With HSE06, we obtain for Ag₄Al₃GaTe₈ (Cm, No. 8) (remark: doubtful: it includes the strain energy of another functional's geometry) a formation energy referenced to the Pmn21 phases of AgAlTe₂ and AgGaTe₂ of 0.041 meV per atom.